Calculated properties

monoclinic MnTaSi4 [C2/m], (100) surface, film 7.8 angstroms in thickness / DFT-PBEsol / work function: 4.74 eV
triclinic Ti5La4Te3O24 [P1], neutral Ti vacancy (site 1 of 5), 36-atom simulation cell / DFT-PBE / mean outward shift of the defect site's first shell of neighbours: 0.231 Å / largest shift of a host atom: 0.581 Å
SnS2, neutral S vacancy in a sheet, 36-atom cell / DFT-PBEsol / electron affinity: 5.22 eV
L12 AuAg3 [Pm-3m] / PW91 / density of states within about 0.2 eV of the Fermi level: 0.276 states/eV per atom
VCrCl6, sheet / DFT-PBEsol / work function: 5.79 eV
tetragonal LuH2 [I4/mmm], neutral H vacancy, (001)-oriented, in-plane biaxial strain of -2%, supercell size 24 atoms / LAK / density of states within about 0.4 eV of the Fermi level: 0.208 states/eV per atom
tetragonal Pd2SrAs2 [P4/nmm], (100) surface, film 9.0 angstroms in thickness / optB86b-vdW / density of states within about 0.2 eV of the Fermi level: 0.550 states/eV per atom
Ge3Sn4Si [Cm] / PET-MAD-S 1.6 (machine-learned potential) / energy of mixing from Ge3Si5 and Ge3Sn5 in the Cm structure: 36.84 meV/atom
Ba2CaMoO6 [Fm-3m], (110) surface, 8.9 Å film / DFT-PBEsol / surface energy: 0.96 J/m²
orthorhombic NbAlO4 [Pnc2], (010) surface, film 4.6 angstroms in thickness / DFT-PBEsol / surface energy: 1.20 J/m²
hexagonal MoSeTe [P-6m2], Cr atom occupying a Mo lattice site (next to 3 Se and 3 Te), 8.33% Cr substitution / rev-vdW-DF2 (remark: doubtful) / lattice constant a: 3.413 Å / lattice constant c: 27.09 Å / mean distance from the doped site to its 6 nearest neighbours: 2.560 Å / change in volume per atom: -0.511 %
orthorhombic AlGa2InP4 [Amm2] / MS2 / calculated widest gap near the Fermi level: 1.507 eV / calculated gap between filled and empty levels: 1.507 eV
TlPbPS4 [Pnma], As substituting for P, 1 in 4 / DFT-PBEsol / lattice constant a: 12.50 Å / lattice constant b: 6.531 Å / lattice constant c: 8.471 Å / mean distance from the doped site to its 4 nearest neighbours: 2.178 Å / change in volume per atom: 0.744 %
cubic Se3S [Im-3m] / AM05 / volume: 20.4 Å³ per atom
rhombohedral Al2AgNi [R-3m], (11-20) surface, film 7.0 angstroms in thickness / DFT-PBEsol / mean distance to the nearest neighbour: 2.493 Å / distance between the film's outermost nuclei: 5.837 Å / shortest distance between two atoms: 2.336 Å
TiAl [Pmmm] / AM05 (remark: doubtful: it includes the strain energy of another functional's geometry) / formation energy: -0.20 eV per atom [observed: TiAl (P4/mmm): formation enthalpy = -17.4 kcal/mol (298 K)]
InAl5N6 [P3m1] / HSE06+D3(BJ) / calculated widest gap near the Fermi level: 2.632 eV / calculated gap between filled and empty levels: 2.632 eV
rhombohedral GeSb2Se2Te2 [R-3m], neutral antisite Se on the Te sublattice, 28-atom supercell, referenced to the pure elements / DFT-PBEsol / formation energy: 0.01 eV
CdMnS2 [Pmn21], (100) surface, 6.1 Å film / DFT-PBEsol / net magnetic moment: 1.25 μB per atom
SiAs, isolated sheet / hybrid DFT (HSE06) / calculated band gap: 2.27 eV
trigonal LuF3 [P-3m1] / DFT (LDA) / calculated smallest direct gap: 6.569 eV
CuSn4 [Ccce], (110) surface, 5.7 Å film / AM05 / work function: 4.14 eV
monoclinic ordered GaP0.25As0.75 [Cm], (010) surface, film 6.0 angstroms in thickness / DFT-PBE / electron affinity: 4.72 eV
K3Ag6Nb2PS12 [I222] / HSE06@PBE / calculated band gap: 2.19 eV
trigonal AlInAsSb [P3m1], (11-20) surface, film 10.8 angstroms in thickness / DFT-PBEsol / surface energy: 0.52 J/m²
Mg4ZnO5 [C2/m], F substituting for O (next to 4 Mg and 2 Zn), 6.67% F / DFT-PBEsol / calculated widest gap near the Fermi level: 2.937 eV / calculated gap between filled and empty levels: 0.000 eV
monoclinic V2NiO6 [C2/m] / rev-vdW-DF2 / lattice constant a: 9.949 Å / lattice constant b: 3.147 Å / lattice constant c: 7.481 Å / density: 3.931 g/cm³ / mean distance to the nearest neighbour: 1.730 Å / β of the conventional cell: 112.3 °
trigonal Hf3SnO8 [P3m1], neutral antisite Sn on the Hf sublattice (site 3 of 3), 36-atom supercell, referenced to the pure elements / MACE-MPA-0+D3(BJ) (machine-learned potential) / formation energy: 6.28 eV
AuBr [P42/ncm], sheet, 5 layers / PBE+D3 / calculated band gap: 1.60 eV
monoclinic Cu2NiPt [Cm], (010) surface, film 4.0 angstroms in thickness / BLYP (remark: doubtful) / spin polarisation near the Fermi level: -44.09 %
rhombohedral ordered AlP0.5As0.5 [R3m], (11-20) surface, film 9.9 angstroms in thickness / PW91 / electron affinity: 4.53 eV
monoclinic Ni2Pd3VSi2Ge [Pm] / DFT-PBEsol / density: 8.581 g/cm³ / mean distance to the nearest neighbour: 2.381 Å / lattice constant a: 6.158 Å / lattice constant b: 3.477 Å / lattice constant c: 6.356 Å / β of the conventional cell: 118.8 °